Calculated properties

Q: What does r²SCAN give for the BaCaMg$_4$N$_4$ (01$\bar{1}$2) surface (space group P$\bar{3}$m1, #164)?
A: The surface energy per unit area is 0.76 J m-2.